First-principles data

Experiment gives NaCl (Fm-3m) a surface energy of 0.3 J/m² (in air, splitting). PBE+D3(BJ) gives NaCl(110) (film 8.1 angstroms in thickness) (remark: doubtful: it includes the strain energy of another functional's geometry) a surface energy of 0.48 J/m2.
DFT-PBEsol gives AgCuAl(010) in Imm2, #44 (film 4.8 angstroms in thickness) a surface energy of 1.50 J/m2.
PBEsol+D3(BJ) predicts that ZnO(10-10) (film 8.4 angstroms in thickness) has a surface energy of 1.57 J/m2.
PET-MAD-S 1.6 (machine-learned potential) predicts that scheelite-type BaWO4(001) (film 9.7 angstroms in thickness) has a surface energy of 0.47 J/m2.
PET-OMat-S (machine-learned potential) predicts that the (010) surface of Au3Ag in C2/m (4.3 Å film) has a surface energy of 0.92 J/m2.
RPBE gives Mo2N(11-20) in R-3m, #166 (film 7.2 angstroms in thickness) (remark: doubtful: it includes the strain energy of another functional's geometry) a surface energy of 2.62 J/m2.
DFT-r2SCAN predicts that MnFe6(100) in C2/m, #12 (film 10.1 angstroms in thickness) (remark: doubtful: it includes the strain energy of another functional's geometry) has a surface energy of 2.33 J/m2.
SevenNet-l3i5 (machine-learned potential) predicts that RuIr(110) in P4/mmm, #123 (film 7.7 angstroms in thickness) has a surface energy of 2.71 J/m2.
DFT-PBEsol predicts that Zn5Se2Te3(11-20) in R3m, #160 (film 8.4 angstroms in thickness) has a surface energy of 0.31 J/m2.
r²SCAN+D4+SOC predicts that HgMgTe2(11-20) in R3m, #160 (film 9.2 angstroms in thickness) (remark: doubtful: it includes the strain energy of another functional's geometry) has a surface energy of 0.33 J/m2.
SevenNet-l3i5 (machine-learned potential) predicts that CsSeO4(001) in I4_1/amd, #141 (film 3.6 angstroms in thickness) has a surface energy of 0.09 J/m2.
MACE-MPA-0 (machine-learned potential) predicts that the (100) surface of MgCd4Se2Te3 in I-4m2 (9.0 Å film) has a surface energy of 0.21 J/m2.
PET-OMAD-S (machine-learned potential) predicts that the (010) surface of M'-YTaO4 in P2/c (16.6 Å film) has a surface energy of 0.75 J/m2.
PET-OMAD-S (machine-learned potential) gives V2CSi(11-20) in R-3m, #166 (film 5.7 angstroms in thickness) a surface energy of 2.74 J/m2.
optB86b-vdW gives AlZr(11-20) in P-6m2, #187 (film 9.2 angstroms in thickness) (remark: doubtful: it includes the strain energy of another functional's geometry) a surface energy of 1.48 J/m2.
MEAM (force field) predicts that CoNi(11-20) in R-3m, #166 (film 4.9 angstroms in thickness) has a surface energy of 2.02 J/m2.